HSE06 run on Al3Rh2Nb (space group P4/mmm) (remark: without LO-TO splitting) finished: highest Γ-point phonon frequency = 414 cm⁻¹